crystal & symmetry & system & method & mean surface energy [J/m²] & mean tensile surface stress averaged over directions [N/m] \\
\hline
ZnGa4As4S(01-120) slab & R3m & terminated by ZnGa4As4S over ZnGa4As4S & r2SCAN & 0.67 & 0.6 \\